Ti₂SnO₆ [C2/m] | HSE06 | calculated direct gap Eg^dir 4.13 eV